With r2SCAN+rVV10, we obtain for MgCd2Te3 (space group Cc) a shear modulus of 13 GPa and a Young's modulus of 36 GPa. Calculations on AgAuGa2S4 (space group Pbam) with r2SCANh yield an electronic permittivity of 5.73, a lowest optical vibration at Γ of 19 cm⁻¹ and a highest vibration at Γ, with the longitudinal shift of 400 cm⁻¹. Calculations on MgAl4HfN6 (space group Cm) with r²SCAN yield a static dielectric constant of 9. With anisotropic Eliashberg theory in r2SCAN, we obtain for Y2Mg2Ru (space group I4/mmm) a superconducting temperature by anisotropic Eliashberg theory in r2SCAN of 0.0 K. Calculations on Ag2PdO3 (space group R3c) with r²SCAN yield a volume of 13 Å³/atom. Calculations on MgSi8C8 (space group R-3m) with HSE yield a volume of 11 Å³/atom. Calculations on Pr2Sc3S6 (space group C2/m) with r2SCAN+rVV10 (remark: 4f moments left out) yield a magnetic moment of 0.0 μB/atom. With r2SCAN+D4, we obtain for a (101) slab of Hg2Se (space group Cmcm) a surface energy of 0.3 J/m2. With anisotropic Eliashberg theory in r2SCAN, we obtain for Ba2Ni2Cu (space group Cmce) a superconducting temperature by anisotropic Eliashberg theory in r2SCAN, with any correction for spin-orbit coupling of 0.2 K. With GGA-PBEsol, we obtain for HfTa3C2N2 (space group P4/mmm) a bulk modulus of 332 GPa. Calculations on Sc2PbC (space group R-3m) (spin-orbit: if heavy) with the bands' velocities (r2SCAN, with PBEsol's spin-orbit correction) yield a plasma energy in r2SCAN, with any correction for spin-orbit coupling of 4.46 eV. Calculations on Bi2MoTe2 (space group Pmm2) with r2SCAN+rVV10 yield a theoretical band gap of 0.0 eV. With HSE, we obtain for Bi3NbO7 (space group P21) a formation energy of -1.7 eV/atom. With r²SCAN, we obtain for Hf2Ti3GeO12 (space group Cmm2) a volume of 11 Å³/atom. With r2SCAN+rVV10, we obtain for a (311) slab of VRhGe (space group F-43m) (remark: may be polar) a surface energy of 2.4 J/m2. With GGA-PBEsol, we obtain for Ca8Pd (space group Fm-3m) a volume of 38 Å³/atom.